{"formula": "4H-SiC", "sg": "P6_3mc, no. 186", "case": "Ta-for-Si substitution (Ta_Si), 4H polytype, charge 0, spin 1/2, on the quasi-cubic site of Si, about C1 symmetry, nucleus: Si with 4 C at 1.87 to 1.91 Å, 2.99 Å from the atom with the most spin", "xc": "PBEsol on HSE06 geometries", "remark": "not fully relaxed; rough, as it's sensitive to the k-mesh; the isotropic part lacks core polarization", "isotropic part of the ²⁹Si hyperfine tensor [MHz]": -38.7, "b(²⁹Si) (A∥ = a + 2b) [MHz]": -0.71}